Calculated properties

Q: What does PET-OMat-S (machine-learned potential) give for SrAuAg in Pnma (remark: without LO-TO splitting)?
A: The highest optical phonon frequency at Γ is 130 cm-1.

Task: estimate the PET-OMat-S (machine-learned potential) result for TaW$_{2}$Mo in Immm (remark: without LO-TO splitting).
Answer: highest optical phonon frequency at Γ 245 cm-1

Q: What does SevenNet-l3i5+D3(BJ) (machine-learned potential) give for Sn$_{3}$PtS$_{8}$ in P2/m (remark: without LO-TO splitting)?
A: The highest optical phonon frequency at Γ is 316 cm-1.

Task: estimate the MACE-MPA-0 (machine-learned potential) result for PtPd8Sn2 in Immm (remark: without LO-TO splitting).
Answer: highest optical phonon frequency at Γ 189 cm-1

Task: estimate the PET-OMat-S (machine-learned potential) result for CoPtNi2 in I4/mmm (remark: without LO-TO splitting).
Answer: highest optical phonon frequency at Γ 236 cm-1

Task: estimate the MACE-MPA-0 (machine-learned potential) result for Mg2Pd2In3 in C2/m (remark: without LO-TO splitting).
Answer: highest optical phonon frequency at Γ 212 cm-1

Q: What does PBEsol give for ordered InP$_{0.4}$Sb$_{0.6}$ in Immm (remark: without LO-TO splitting)?
A: The highest optical phonon frequency at Γ is 224 cm-1.

Task: estimate the rVV10 result for Mg$_{2}$SeI$_{2}$ in P$\bar{3}$m1 (remark: without LO-TO splitting).
Answer: highest optical phonon frequency at Γ 296 cm-1

Q: What does SevenNet-0 (machine-learned potential) give for TiV$_{2}$Mn in Immm (remark: doubtful: it relaxed to a cell whose proportions differ from the given one's by over 8%; without LO-TO splitting)?
A: The highest optical phonon frequency at Γ is 250 cm-1.

Task: estimate the PET-MAD-S 1.6 (machine-learned potential) result for MgPb$_{3}$SnS$_{5}$ in R3m (remark: without LO-TO splitting).
Answer: highest optical phonon frequency at Γ 298 cm-1

Q: What does PET-OMAD-S (machine-learned potential) give for Ta$_{3}$Mo$_{5}$ in I4mm (remark: without LO-TO splitting)?
A: The highest optical phonon frequency at Γ is 248 cm-1.

Q: What does rVV10 give for WSnS$_{4}$ in Pmmn (remark: without LO-TO splitting)?
A: The highest optical phonon frequency at Γ is 377 cm-1.

Task: estimate the LDA result for BiRhBr$_{6}$ in C2 (remark: without LO-TO splitting).
Answer: highest optical phonon frequency at Γ 259 cm-1

Task: estimate the PBEsol result for TiNb2B2 in P4/mbm (remark: without LO-TO splitting).
Answer: highest optical phonon frequency at Γ 698 cm-1

Task: estimate the PBEsol result for Pd$_{4}$Au$_{3}$Sn$_{2}$ in C2/m (remark: without LO-TO splitting).
Answer: highest optical phonon frequency at Γ 174 cm-1

Task: estimate the PET-OMat-S (machine-learned potential) result for ordered Ba$_{0.5}$Sr$_{0.5}$Au$_{2}$ in P6/mmm (remark: without LO-TO splitting).
Answer: highest optical phonon frequency at Γ 117 cm-1